Calculated properties

Calculations on a P(Ga) center in zinc-blende GaP (F-43m) (charge +1, spin 1/2, about C3v symmetry, nucleus: Ga with 4 P at 2.36 Å, 5.87 Å from the atom with the most spin, mean of 3 alike) with DD-PBE0 on HSE06 geometries (remark: the isotropic part lacks core polarization) yield a gallium-69 contact hyperfine constant of 40.4 MHz and a b(⁶⁹Ga) (axial hf term, A∥ = a + 2b) of 2.00 MHz.